Crystal  Space group  Case  Functional  Remark  Result
monoclinic HfO2  P21/c  interstitial Fe, net spin 4 μB at charge +2 and 3 μB at charge +1  DFT (r2SCAN)  the spin is unsure; a lower electronic state was found; the host also self-traps holes; such energies were too low in their lab check  vertical emission energy if radiative (hole capture at charge +1) 1.67 eV; vertical photoionization energy (hole release from charge +2) 3.41 eV
diamond cubic Si  -  N–Ge defect pair (N_Si–Ge_Si), total magnetization (μB): 1 for q = 0, 0 for q = -1  DD-r2SCAN  such values missed their lab check  vertical emission energy if radiative (electron capture at charge 0) 0.07 eV; vertical photoionization energy (electron release from charge -1) 0.58 eV; vertical emission energy if radiative (hole capture at charge -1) 0.57 eV; vertical photoionization energy (hole release from charge 0) 1.08 eV
hexagonal La2O3  P-3m1  C on O's site, net spin 1 μB at charge +1 and 2 μB at charge 0, in a metastable form at charge 0  HISS  one charge is never the lowest (negative U); the host also self-traps holes; such values missed their lab check  vertical emission energy if radiative (hole capture at charge 0) 3.77 eV
ZnGaInO4  P2/m, #10  vacancy–Ga defect pair (V_In–Ga_Zn), ordered-cation cell, In site, coordination number 6 (O), d_avg = 2.19 Å, M = 1 μB (q = +1), M = 2 μB (q = 0), metastable at q = +1  DD-r2SCAN  may be a broken-symmetry spin state; one charge is never the lowest (negative U); the same atoms are lower as another defect; such values missed their lab check  vertical emission energy if radiative (electron capture at charge +1) 1.44 eV; vertical photoionization energy (hole release from charge +1) 2.65 eV
3C-GaP  -  antisite P on the Ga sublattice, total magnetization (μB): 0 for q = +2, 1 for q = +1  hybrid DFT (HSE06)  such energies were too low in their lab check  vertical emission energy if radiative (electron capture at charge +2) 0.86 eV; vertical photoionization energy (electron release from charge +1) 1.66 eV; vertical emission energy if radiative (hole capture at charge +1) 0.59 eV; vertical photoionization energy (hole release from charge +2) 1.40 eV
3C-SiC  F-43m, #216  Co replacing Si, total magnetization (μB): 0 for q = +1, 1 for q = 0  DD-r2SCAN  a lower electronic state was found; such values missed their lab check  vertical emission energy if radiative (electron capture at charge +1) 1.10 eV; vertical photoionization energy (electron release from charge 0) 1.93 eV; vertical emission energy if radiative (hole capture at charge 0) 0.67 eV; vertical photoionization energy (hole release from charge +1) 1.51 eV
MgO  Fm-3m, #225  Sn replacing Mg, total magnetization (μB): 1 for q = +1, 0 for q = 0  hybrid DFT (HSE06)  one charge is never the lowest (negative U); such energies were too low in their lab check  vertical emission energy if radiative (electron capture at charge +1) 0.85 eV; vertical photoionization energy (electron release from charge 0) 3.57 eV; vertical emission energy if radiative (hole capture at charge 0) 2.97 eV; vertical photoionization energy (hole release from charge +1) 5.68 eV
ZrSiO4  I41/amd  vacancy of O, net spin 1 μB at charge +1 and 0 μB at charge 0  DFT (r2SCAN)  one charge is never the lowest (negative U); such energies were too low in their lab check  vertical emission energy if radiative (electron capture at charge +1) 1.71 eV; vertical photoionization energy (electron release from charge 0) 4.30 eV; vertical emission energy if radiative (hole capture at charge 0) 0.94 eV; vertical photoionization energy (hole release from charge +1) 3.52 eV
anatase TiO2  I41/amd  Cu on Ti's site, net spin 5 μB at charge +2 and 4 μB at charge +1  HISS  the same atoms are lower as another defect; a lower electronic state was found; such values missed their lab check  vertical emission energy if radiative (electron capture at charge +2) 2.19 eV
monoclinic ZrO2  -  Cu replacing Zr, total magnetization (μB): 1 for q = -2, 0 for q = -3  hybrid DFT (HSE06)  such energies were too low in their lab check  vertical emission energy if radiative (electron capture at charge -2) 0.07 eV; vertical photoionization energy (electron release from charge -3) 2.27 eV
wurtzite AlN  P6_3mc, #186  vacancy–Mg defect pair (V_Al–Mg_Al), total magnetization (μB): 3 for q = -1, 2 for q = -2  DD-r2SCAN  the spin is unsure; the pair isn't bound at some charges; such values missed their lab check  vertical emission energy if radiative (electron capture at charge -1) 3.09 eV; vertical photoionization energy (electron release from charge -2) 4.53 eV; vertical emission energy if radiative (hole capture at charge -2) 2.12 eV; vertical photoionization energy (hole release from charge -1) 3.56 eV
ZrHfO4  Pc, #7  Au replacing Hf, total magnetization (μB): 1 for q = -2, 0 for q = -3  DD-r2SCAN  it has rearranged away from the named sites; such values missed their lab check  vertical emission energy if radiative (electron capture at charge -2) 1.15 eV; vertical photoionization energy (electron release from charge -3) 4.38 eV
β-Si3N4  -  H–Al defect pair (H_i–Al_Si), total magnetization (μB): 1 for q = -1, 0 for q = -2  HISS  one charge is never the lowest (negative U); it has rearranged away from the named sites; the pair isn't bound at some charges; such values missed their lab check  vertical emission energy if radiative (electron capture at charge -1) 1.10 eV; vertical photoionization energy (electron release from charge -2) 5.21 eV; vertical emission energy if radiative (hole capture at charge -2) 1.41 eV; vertical photoionization energy (hole release from charge -1) 5.53 eV
β-Ga2O3  -  vacancy–Mg defect pair (V_Ga–Mg_Ga), 4-fold O-coordinated Ga site (mean distance 1.84 Å) and 4-fold O-coordinated Ga site (mean distance 1.84 Å), total magnetic moment 1 μB for q = +1 and 2 μB for q = 0, metastable configuration for q = 0  DD-r2SCAN  the same atoms are lower as another defect; one charge is never the lowest (negative U); the pair isn't bound at some charges; the host also self-traps holes; such values missed their lab check  vertical emission energy if radiative (hole capture at charge 0) 0.43 eV
zinc blende ZnS  -  Co replacing Zn, total magnetization (μB): 3 for q = 0, 2 for q = -1  hybrid DFT (HSE06)  such energies were too low in their lab check  vertical emission energy if radiative (electron capture at charge 0) 0.09 eV; vertical photoionization energy (electron release from charge -1) 0.63 eV; vertical emission energy if radiative (hole capture at charge -1) 2.75 eV; vertical photoionization energy (hole release from charge 0) 3.29 eV
cubic Y2O3  -  Zr replacing Y, at the Y site with 6 O neighbors (average distance 2.28 Å), spin moment 1 μB in the 0 charge state and 0 μB in the -1 charge state, with the 0 charge state in a metastable structure  DD-r2SCAN  the host also self-traps holes; such values missed their lab check  vertical emission energy if radiative (hole capture at charge -1) 4.88 eV